Calculations on Sc_C in 4H-SiC in P6_3mc (4H, h-site C, charge +3, 2 unpaired electrons, Sc off-site, interstitial-plus-vacancy-like) with DFT-r2SCAN yield a d(Sc–C) for the 2 closest C neighboring Sc or its starting site of 2.18 Å, a Sc–C bond-stretching force constant k (2 closest C among the neighbours of Sc and of its original site) of 7.8 eV/Å², a d(Sc–Si) for the nearest Si atom among the neighbours of Sc and of its original site of 2.32 Å, a Sc–Si bond-stretching force constant (closest Si atom among the neighbours of Sc and of its original site) of 13.7 eV/Å², an interatomic distance from Sc to each of its 2nd to 3rd nearest Si among the neighbours of Sc and of its original site of 2.43 Å and a longitudinal force constant between Sc and each of the 2nd to 3rd nearest Si atoms neighboring it or its starting site of 10.5 eV/Å².